Crystal & Case & Theory & Remark & Result \\
\hline
a shorted capacitor of tetragonal (P4mm) PbZr0.5Ti0.5O3 (001) between TiC(001) electrodes & 16 cation planes thick, ending in (Zr,Ti)O2 below and PbO above, ordered alloy, rock-salt TiC strained to fit the film, abrupt single-domain model, polarized away from the top interface, planes counted from the interface that the polarization points away from & r²SCAN+rVV10 & not checked against measurements; the electrode is strained by up to 7.7% & Bader charge averaged over the cations in cation plane 7 1.40 e; Bader charge averaged over the cations in cation plane 8 2.47 e; Bader charge averaged over the cations in cation plane 9 1.40 e; Bader charge averaged over the cations in cation plane 10 2.47 e; Bader charge averaged over the cations in cation plane 11 1.40 e; Bader charge averaged over the cations in cation plane 12 2.47 e \\
metal–ferroelectric–metal stack (P4mm KNbO$_3$ (001) film, VN (001) electrodes, short-circuited) & 16 cation planes thick, ending in NbO2 below and KO above, rock-salt VN strained to fit the film, started as one domain, polarized away from the top interface, planes counted from the interface that the polarization points away from & r²SCAN+rVV10 & not checked against measurements & Bader charge averaged over the cations in cation plane 7 0.83 e; Bader charge averaged over the cations in cation plane 8 2.84 e; Bader charge averaged over the cations in cation plane 9 0.83 e; Bader charge averaged over the cations in cation plane 10 2.84 e; Bader charge averaged over the cations in cation plane 11 0.83 e; Bader charge averaged over the cations in cation plane 12 2.84 e \\
short-circuited RuAl(001)/wz-Al$_{0.67}$Sc$_{0.33}$N(0001)/RuAl(001) heterostructure with each electrode terminated by its Ru plane & 8 cation planes thick, ordered alloy with zigzag chains of the rarer cation, CsCl-type RuAl strained to fit the film, abrupt single-domain model, polarized from bottom to top, with one N moved from the film's outermost layer into the electrode at the top interface, one per 83 Å², neutral cell, planes counted from the interface that the polarization points away from & r²SCAN+rVV10 & not checked against measurements; the electrode is strained by up to 5.5% & Bader charge averaged over the cations in cation plane 7 2.22 e; Bader charge averaged over the cations in cation plane 8 2.04 e \\
shorted PbZr$_{0.5}$Ti$_{0.5}$O$_3$-based FeCAP (P4mm phase, (001) orientation) with Ni(001) electrodes & 17 cation planes thick, ending in (Zr,Ti)O2, ordered alloy, fcc Ni strained to fit the film, abrupt single-domain model, planes counted from the interface that the polarization points away from & r²SCAN+rVV10 & not checked against measurements & Bader charge averaged over the cations in cation plane 7 2.47 e; Bader charge averaged over the cations in cation plane 8 1.40 e; Bader charge averaged over the cations in cation plane 9 2.47 e; Bader charge averaged over the cations in cation plane 10 1.40 e; Bader charge averaged over the cations in cation plane 11 2.47 e; Bader charge averaged over the cations in cation plane 12 1.40 e \\
shorted metal-ferroelectric-metal structure of Pca2_1 Hf$_{0.5}$Zr$_{0.5}$O$_2$(001) with W(110) as top and bottom electrodes & 8 cation planes thick, ordered alloy, bcc W strained to fit the film, abrupt single-domain model, polarization counted from cubic fluorite, with Ta in place of the metal of the electrode's first plane at its top interface, polarized away from the top interface, planes counted from the interface that the polarization points away from & r²SCAN+rVV10 & not checked against measurements & Bader charge averaged over the cations in cation plane 7 2.66 e; Bader charge averaged over the cations in cation plane 8 2.28 e \\
short-circuited TiN(111)/Hf$_{0.5}$Zr$_{0.5}$O$_2$(001)/TiN(111) capacitor with a polar Pca2_1 film and Ti-terminated electrodes & 8 cation planes thick, ordered alloy, rock-salt TiN strained to fit the film, abrupt single-domain model, polarization counted from cubic fluorite, with Nb in place of all the outermost cations and 1/2 O added for each outermost cation at its top interface, polarized away from the top interface, planes counted from the interface that the polarization points away from & r²SCAN+rVV10 & not checked against measurements; the film became distorted at an interface & Bader charge averaged over the cations in cation plane 7 2.54 e; Bader charge averaged over the cations in cation plane 8 1.98 e \\
shorted capacitor of polar (Pca21) Hf0.5Zr0.5O2 (001) on Ti-ended TiN(111) and under RuAl(110) & 8 cation planes thick, ordered alloy, rock-salt TiN and CsCl-type RuAl strained to fit the film, abrupt single-domain model, polarization counted from cubic fluorite, polarized away from the top interface, planes counted from the interface that the polarization points away from & r²SCAN+rVV10 & not checked against measurements; the film became distorted at an interface & Bader charge averaged over the cations in cation plane 7 2.54 e; Bader charge averaged over the cations in cation plane 8 1.98 e \\
RuAl(110)/w-AlN(0001)/RuAl(110) heterostructure under short-circuit boundary conditions & 8 cation planes thick, CsCl-type RuAl strained to fit the film, abrupt single-domain model, polarized from bottom to top, with one N moved from the film's outermost layer into the electrode at the bottom interface, one per 83 Å², neutral cell, planes counted from the interface that the polarization points away from & r²SCAN+rVV10 & not checked against measurements; the electrode is strained by up to 6.2% & Bader charge averaged over the cations in cation plane 7 2.39 e; Bader charge averaged over the cations in cation plane 8 2.21 e \\
a shorted capacitor of polar (Pca21) Hf0.5Zr0.5O2 (001) between Mo(110) electrodes & 8 cation planes thick, ordered alloy, bcc Mo strained to fit the film, abrupt single-domain model, polarization counted from cubic fluorite, polarized from bottom to top, with one added H atom between cation planes 6 and 7 from the bottom, one per 79 Å², neutral cell, planes counted from the interface that the polarization points away from & r²SCAN+rVV10 & not checked against measurements & Bader charge averaged over the cations in cation plane 7 2.66 e; Bader charge averaged over the cations in cation plane 8 2.23 e \\